Simulation summary

When ordered YMg₁.₅Cd₂.₅ (space group Amm2) is calculated with PET-MAD-S 1.6 (machine-learned potential), the cell volume per atom is 24.2 A^3/atom.
In experiments on MnS (α, Fm-3m), the ordered moment is 5 μB (for Mn, 4.2 K). We ran DFT (LDA) on MnS (space group R3̄m) and found that its largest atomic spin magnetic moment is 3.835 Bohr magnetons.
We ran SCAN on MgCl₂ (space group P4₂/mnm) and found that its hole effective mass (harmonic mean over directions) is 1.458 mₑ.
We ran PET-OMat-S+D3(BJ) (machine-learned potential) on BiSb3Se2Te4 (space group R3m) (remark: without LO-TO splitting) and found that its maximum zone-center phonon frequency (no LO-TO splitting) is 175 cm⁻¹.